Simulation summary

compound; space group; system; method; remark; result
SiC; P63mc, No. 186; slip by 1/3[1-100] on the (0001) plane, 6H polytype, glide-set slip, εxx = εyy = +2% (x, y in the slip plane, tension positive); HSE06 on r2SCAN geometries; not checked against measurements; "unstable stacking energy, atoms relaxed only perpendicular to the fault plane 2834 mJ/m²; generalized stacking fault energy (GSFE) at the end of the slip path, relaxed only normal to the fault plane 1.8 mJ/m²"
RhSi; P213; slip by [110] on (001), between atomic planes 1.43 Å apart; LDA on r2SCAN geometries; not checked against measurements; unstable stacking energy, atoms relaxed only perpendicular to the fault plane 2308 mJ/m²
ZnSe; F-43m; slip by 1/6[11-2] on (111), in the glide set, under 2% tensile biaxial strain in the plane; LDA on r2SCAN geometries; not checked against measurements; "unstable stacking energy, atoms relaxed only perpendicular to the fault plane 747 mJ/m²; generalized stacking fault energy (GSFE) at the end of the slip path, relaxed only normal to the fault plane 29.1 mJ/m²"
C; Fd-3m, No. 227; slip by 1/2[1-10] on the (111) plane, shuffle set, n = 10×10²⁰ cm⁻³; LDA on r2SCAN geometries; not checked against measurements; γ_usf, relaxed parallel as well as perpendicular to the slip plane 7698 mJ/m²